Computed values

HSE06 gives a Hᵢ center in Zn₄(P₂S₆)₃ (C2/m) a (+/-) transition level above the valence band of 1.70 eV and a (+/-) transition level below the conduction band of 1.07 eV.
HSE06 gives Sr vacancy in Sr3Al2As4 (C2/c) (site 8f at 0.12 0.37 0.54) a (-/2-) double acceptor level above the valence band of 0.08 eV and a (-/2-) double acceptor level below the conduction band of 1.69 eV.
HSE06 gives a Mg_Cu center in Cu₄CdZnSn₂S₈ (P4̄2m) a (+/0) donor level above the valence band of 1.12 eV and a (+/0) donor level below the conduction band of 0.01 eV.
r²SCAN with HSE06 band edges predicts that S vacancy in RuPS (P21/c) has a (2+/+) double donor level above the valence band of 0.42 eV, a (2+/+) double donor level below the conduction band of 0.82 eV, a (+/0) donor level above the valence band of 0.69 eV, a (+/0) donor level below the conduction band of 0.54 eV, a (0/-) acceptor level above the valence band of 0.95 eV and a (0/-) acceptor level below the conduction band of 0.29 eV.